Calculations on a C dopant on a Te site (CTe) in ordered Mg0.75Cd0.25Te in P-43m (ordered phase of the alloy) with hybrid DFT (HSE06) (remark: this charge state isn't settled) yield a nearest-neighbor C-Te distance (charge state +3) of 2.16 Å, a magnitude of the C displacement from its lattice site for defect charge +3 of 2.09 Å, a nearest-neighbor C-Te distance (charge state +2) of 2.05 Å, a magnitude of the C displacement from its lattice site for defect charge +2 of 1.21 Å, a nearest-neighbor C-Te distance (charge state +1) of 2.17 Å and a magnitude of the C displacement from its lattice site for defect charge +1 of 1.32 Å.